Computed values

Al3Ga2InAs4P2 (space group P1) by PW91 (remark: doubtful: it includes the strain energy of another functional's geometry) => mixing enthalpy with respect to Cm InGa2Al3P6 and Cm InGa2Al3As6 4.278 meV/atom
Al3Ga2InAs2P4 (space group P1) by r²SCAN (remark: doubtful: it includes the strain energy of another functional's geometry) => mixing enthalpy with respect to Cm InGa2Al3P6 and Cm InGa2Al3As6 5.174 meV/atom